Crystal & Theory & Remark & Reaction energy (each species adsorbed separately) [eV] \\
\hline
the reaction MoO2Cl2* + Al* → MoO2Cl* + AlCl* on Mo(321) & r2SCAN+rVV10//rev-vdW-DF2 & this method puts whole depositions too far uphill & -0.17 \\